Computed values

Nb1 Pt3, film, in (100) orientation,, thickness ≈ 9 Å, Pd substituted for the outermost Pt / r²SCAN / density of states within about 0.2 eV of the Fermi level: 0.723 states/eV per atom
Co1 La3(100) surface [Pnma], 3.5-Å-thick slab / SOGGA / density of states within about 0.2 eV of the Fermi level: 1.987 states/eV per atom
CaZrP [P4/nmm], (100) surface, 18.5 Å film / HSE06 / density of states within about 0.2 eV of the Fermi level: 0.367 states/eV per atom
Ti3Mo3Ge2Si [P-62m], (10-10) surface, 18.1 Å film / optPBE-vdW / density of states within about 0.2 eV of the Fermi level: 0.811 states/eV per atom
Ca2LaAg2Ge2 [R-3m], (11-20) surface, 6.8 Å film / PBEsol / density of states within about 0.2 eV of the Fermi level: 0.572 states/eV per atom
As2 Ir1 La1(11-20) surface [R-3m], 6.1-Å-thick slab / HSE06 / density of states within about 0.2 eV of the Fermi level: 0.424 states/eV per atom
Ag1 Sr2(001) surface [Pnma], 11.1-Å-thick slab / r²SCAN / density of states within about 0.2 eV of the Fermi level: 0.681 states/eV per atom
Ag1 Al3(100) surface [P4/nmm], 8.6-Å-thick slab / HSE06 / density of states within about 0.2 eV of the Fermi level: 0.357 states/eV per atom
C1 Y2, film, in (10-11) orientation,, thickness ≈ 9 Å, Sc substituted for the outermost Y / PBEsol / density of states within about 0.2 eV of the Fermi level: 0.992 states/eV per atom
Al1 Ta3(010) surface [Cmcm], 9.5-Å-thick slab / HSE06 / density of states within about 0.2 eV of the Fermi level: 0.615 states/eV per atom
Bi1 In2 Ti5(100) surface [I4/mmm], 6.3-Å-thick slab / PBEsol / density of states within about 0.2 eV of the Fermi level: 1.298 states/eV per atom
Co1 Ge1 V1(100) surface [Pnma], 6.0-Å-thick slab / HSE06 / density of states within about 0.2 eV of the Fermi level: 0.402 states/eV per atom
Al1 C1 Co2 Y1 [Cmcm] / HSE06 / density of states within about 0.2 eV of the Fermi level: 0.347 states/eV per atom
Al3 Au2 Ni1 Sc2 Zr1, film, in (010) orientation,, approximately 12 Å in thickness, {10-10}-oriented in the parent hexagonal frame, copper in place of the outermost gold / r²SCAN / density of states within about 0.2 eV of the Fermi level: 0.578 states/eV per atom
Co2 Rh1(101) surface [P4/nmm], 10.0-Å-thick slab / r²SCAN / density of states within about 0.2 eV of the Fermi level: 1.015 states/eV per atom / spin polarisation near the Fermi level: -49.14 % / largest spin moment on one atom: 2.130 μB
Ca1 Ga1 Pd1 Zn1(11-20) surface [R3m], 6.5-Å-thick slab / HSE06 / density of states within about 0.2 eV of the Fermi level: 0.326 states/eV per atom